Calculations on a free-standing 1.47 nm diameter [111] nanowire of Au (Fm-3m) (69 atoms per repeat) with r2SCAN yield a share of the bulk's bonds lost in the ideal cut (bonds of up to 3.5 Å) of 20 % and a share of undercoordinated atoms in the ideal cut of 61 %.
With r2SCAN, we obtain for a free-standing 1.19 nm diameter [111] nanowire of W (Im-3m) (19 atoms per repeat) a share of the bulk's bonds lost in the ideal cut (bonds of up to 3.3 Å) of 23 % and a share of undercoordinated atoms in the ideal cut of 63 %.
Calculations on a free-standing wire, 1.32 nm across and running along [100], of Nb (niobium) (Im-3m) (25 atoms per repeat) with r2SCAN yield a share of the bulk's bonds lost in the ideal cut (bonds of up to 3.45 Å) of 22 % and a share of undercoordinated atoms in the ideal cut of 64 %.
Calculations on a free-standing 0.98 nm diameter [110] nanowire of RuAl (Pm-3m) (24 atoms per repeat, as Al12Ru12) with r2SCAN yield a share of the bulk's bonds lost in the ideal cut (bonds of up to 3.1 Å) of 27 % and a share of undercoordinated atoms in the ideal cut of 75 %.
Calculations on a free-standing 0.91 nm diameter [100] nanowire of NiAl (Pm-3m) (16 atoms per repeat, as Al8Ni8) with r2SCAN yield a share of the bulk's bonds lost in the ideal cut (bonds of up to 2.97 Å) of 27 % and a share of undercoordinated atoms in the ideal cut of 75 %.
Calculations on a free-standing 0.46 nm diameter [110] nanowire of Al (Fm-3m) (3 atoms per repeat) with r2SCAN yield a share of the bulk's bonds lost in the ideal cut (bonds of up to 3.38 Å) of 56 % and a share of undercoordinated atoms in the ideal cut of 100 %.
With r2SCAN, we obtain for a free-standing wire, 0.61 nm across and running along [0001], of WC (tungsten carbide) (P-6m2) (8 atoms per repeat, as W4C4) a share of the bulk's bonds lost in the ideal cut (bonds of up to 2.64 Å) of 33 % and a share of undercoordinated atoms in the ideal cut of 75 %.
Calculations on a free-standing wire, 0.57 nm across and running along [10-10], of TaN (tantalum nitride) (P-6m2) (12 atoms per repeat, as Ta6N6) with r2SCAN yield a share of the bulk's bonds lost in the ideal cut (bonds of up to 2.67 Å) of 39 % and a share of undercoordinated atoms in the ideal cut of 92 %.
With r2SCAN, we obtain for a free-standing wire, 0.75 nm across and running along [100], of Mo (molybdenum) (Im-3m) (9 atoms per repeat) a share of the bulk's bonds lost in the ideal cut (bonds of up to 3.28 Å) of 35 % and a share of undercoordinated atoms in the ideal cut of 89 %.
With r2SCAN, we obtain for a free-standing 0.63 nm diameter [100] nanowire of ZrN (Fm-3m) (12 atoms per repeat, as Zr6N6) a share of the bulk's bonds lost in the ideal cut (bonds of up to 2.75 Å) of 28 % and a share of undercoordinated atoms in the ideal cut of 100 %.
Calculations on a free-standing wire, 0.57 nm across and running along [111], of Cu (copper) (Fm-3m) (14 atoms per repeat) with r2SCAN yield a share of the bulk's bonds lost in the ideal cut (bonds of up to 3.03 Å) of 43 % and a share of undercoordinated atoms in the ideal cut of 100 %.
Calculations on a free-standing wire, 0.83 nm across and running along [100], of Rh (rhodium) (Fm-3m) (15 atoms per repeat) with r2SCAN yield a share of the bulk's bonds lost in the ideal cut (bonds of up to 3.23 Å) of 32 % and a share of undercoordinated atoms in the ideal cut of 80 %.